First-principles data

Calculations on 8H-carborundum (No. 186) (P63mc (form 2) before relaxation) with GFN1-xTB (tight binding) yield a relative energy E_rel vs. the P63mc (form 1) polymorph of -3.52 meV atom⁻¹.